Computed values

When MgZn3SSe3 (P3m1) is calculated with PBEsol (remark: without LO-TO splitting), the ω_max(Γ) is 334 cm-1.